Formula  Symmetry  System  Functional  Result
BaAg2Sb2  P4/nmm, No. 129  (110) face, 9.5 Å film  DFT (r2SCAN)  mean NN distance 2.943 Å; film thickness (nucleus to nucleus) 7.572 Å; minimum interatomic distance 2.775 Å
Ta3Te2  I4/mmm, No. 139  atomically thin sheet, 1 layer  r2SCAN+D3(BJ)  mean NN distance 2.879 Å; distance between the outermost atomic planes 6.026 Å; cell parameter a 3.472 Å